Calculations on CdF₂ in P4₂/mnm with TPSSh yield a calculated bandgap of 4.2 eV. In the lab, CdF2 (cubic fluorite, Fm-3m) shows a band gap of 8.0 eV.

With HSE, we obtain for Nb11Os in Immm a calculated bandgap of 0.0 eV.

Calculations on LaY₃Sb₂Se₂ in Pm ((100)-plane biaxial strain: -1.5%) with GGA-PBEsol yield a calculated bandgap of 0.0 eV.

With rev-vdW-DF2, we obtain for MgRuO₄F in C2/m a calculated bandgap of 0.0 eV.

Calculations on spinel MgTi₂O₄ (-1% uniaxial strain parallel to [001]) with r2SCAN-L yield a calculated bandgap of 0.0 eV.

With optB88-vdW, we obtain for CdZn₅O₆ in P3m1 a calculated bandgap of 0.3 eV.

With r²SCAN, we obtain for Lu₂Se₃ in P3̄m1 a calculated bandgap of 2.1 eV.

Calculations on Na₃Sr₃P₂Sb in P6̄2m with SCAN yield a calculated bandgap of 1.3 eV.

Calculations on K4Na2PSb in P-6m2 with HISS yield a calculated bandgap of 1.1 eV.

Calculations on SrLiN in I4mm with r2SCANh yield a calculated bandgap of 2.1 eV.

Calculations on Au₂AgCu in P4/mmm with HSE yield a calculated bandgap of 0.0 eV.

Calculations on LiScSn₂O₆ in R3 (under uniaxial strain of +2.4% in the [0001] direction, other dimensions fixed) with LDA yield a calculated bandgap of 2.5 eV.